Within r²SCAN, the (111) surface of Hg8Bi in P-1 is found to have a work function of 4.03 eV.
Within r²SCAN, the (2-15) Cd<sub>8</sub>Al<sub>8</sub>Sb<sub>8</sub>Te<sub>7</sub>Se surface in P1, no. 1 is found to have a γ<sub>surf</sub> of 0.43 J/m^2.
The neutral V<sub>O</sub> defect in Nd<sub>3</sub>GdAl<sub>4</sub>O<sub>12</sub> in Pm, no. 6 (at the O-rich extreme) was studied in r²SCAN, where its formation energy E<sub>f</sub> equals 6.84 eV.
SnSb<sub>2</sub>Te<sub>4</sub> in R-3m, no. 166 was studied in r²SCAN+rVV10, where its surface tellurium vacancy formation energy equals 1.68 eV.
Within HSE, Ga2SbP in P-4m2 is found to have a computed lowest direct bandgap of 0.82 eV, a computed band gap including spin-orbit coupling of 0.63 eV, a density ρ of 4.97 g/cm³ and an energy relative to competing phases of 78 meV atom⁻¹.
Within r²SCAN, the (10-14) O3-NaRhO<sub>2</sub> surface is found to have an ionization potential of 3.74 eV.
Within derived from HSE06, and from a hydrogen-like model (on r²SCAN's band mass), and from the study of a defect (r²SCAN, against HSE06's band edges), the Br<sub>Se</sub> defect in Th<sub>2</sub>Se<sub>5</sub> in Pbcn, no. 60 is found to have a defect formation energy of the ionised donor at the conduction band edge of 1.57 eV.
Within r²SCAN, the (01-11) Ba<sub>2</sub>TiVS<sub>6</sub> surface in P-3m1, no. 164 is found to have a γ<sub>surf</sub> of 0.28 J/m^2.